Compound  Space group  Theory  Calculated widest gap near the Fermi level [eV]  Calculated gap between filled and empty levels [eV]
Y<sub>3</sub>ScO<sub>6</sub> (yttrium scandium oxide)  Cmc2<sub>1</sub>, orthorhombic  PBEsol  3.794  3.794